cubic VN in Fm-3m, #225, cleavage along the (110) plane, cut between atomic planes 1.45 Å apart, with V and N outermost on both sides / PBEsol on rescaled r2SCAN geometries (remark: not checked against measurements; may be of another magnetic state; in r2SCAN the structure is unstable, or nearly so, even before it's strained) / peak cohesive stress in unrelaxed cleavage, approximated by the stress at r2SCAN's peak-stress opening 42.5 GPa
hexagonal GaN in P63mc, #186, (10-10) cleavage with H occupying interstitial sites on the fracture plane, wurtzite structure, 12.09 H per nm² or 2 per primitive cell of the plane, neutral cell, cut between atomic planes 1.84 Å apart, with Ga and N outermost on both sides / PBEsol on rescaled r2SCAN geometries (remark: not checked against measurements; the guests shear the closed cell, which makes the changes in the works too low; the guests' form in the crystal is probably only metastable) / peak cohesive stress in unrelaxed cleavage, approximated by the stress at r2SCAN's peak-stress opening 10.2 GPa / relative change in peak traction compared with the pure crystal, estimated at the r2SCAN peak opening -71.8 %